DFT results

Compound; Case; Theory; Remark; Result
hexagonal close-packed titanium; Ge on a lattice site (Ge_Ti); RPBE; the same calculation in PBEsol missed its lab check; "minimum principal component of the elastic dipole tensor (positive = expansive) -3.4 eV; intermediate eigenvalue of the elastic dipole tensor (positive for lattice expansion) -3.4 eV; largest principal value of the elastic dipole tensor (positive for lattice expansion) -2.7 eV"
the hcp Ru(0001) / 4 atomic planes of hcp Ti(0001) / fcc Rh(111) junction; listed from the bottom up, matched at 16:13:16 surface cells, strained by up to 1.2%, each crystal's close-packed rows turned from the last one's by 14° then 14°; DFT-r2SCAN; "this method missed its lab check; an idealized interface"; "work of adhesion (between the lower Ru and the Ti) 4.99 J/m²; work of adhesion between the Ti and the upper Rh 5.45 J/m2"